ordered BaGa0.5Al0.5 (No. 160), (0001) biaxial strain, ε = +4.5% by mBEEF → near-Fermi-level density of states (DOS, window half-width ≈ 0.2 eV) 0.531 states/eV per atom, average in-plane normal stress (+ tensile, − compressive) 2.496 GPa
Au3In (No. 123) by PBEsol → near-Fermi-level density of states (DOS, window half-width ≈ 0.2 eV) 0.367 states/eV per atom, mean Fermi speed 9.946 10⁵ m/s, orientationally averaged unscreened plasma frequency 8.033 eV, basal-plane Drude plasma energy ħω_p 8.214 eV, c-axis unscreened plasma energy 7.659 eV, product of resistivity and electron mean free path, averaged over directions 8.829 10⁻¹⁶ Ω m²
VAu (No. 51), in the unit cell of VPt by r2SCAN → near-Fermi-level density of states (DOS, window half-width ≈ 0.2 eV) 0.907 states/eV per atom, mean Fermi speed 2.985 10⁵ m/s
Ag4SnSb (P4/mmm) by OFR2 (remark: doubtful) → near-Fermi-level density of states (DOS, window half-width ≈ 0.2 eV) 0.338 states/eV per atom
Pd2In3 (No. 164), (0001) biaxial strain, ε = -2.4% by r2SCAN → near-Fermi-level density of states (DOS, window half-width ≈ 0.2 eV) 0.255 states/eV per atom
AgInAu2Sn2 (R3m) by mBEEF → near-Fermi-level density of states (DOS, window half-width ≈ 0.2 eV) 0.309 states/eV per atom
CoCuSn4 (No. 123) by LDA → near-Fermi-level density of states (DOS, window half-width ≈ 0.2 eV) 0.413 states/eV per atom
BaCd2PtSi (No. 107) by LDA → near-Fermi-level density of states (DOS, window half-width ≈ 0.2 eV) 0.456 states/eV per atom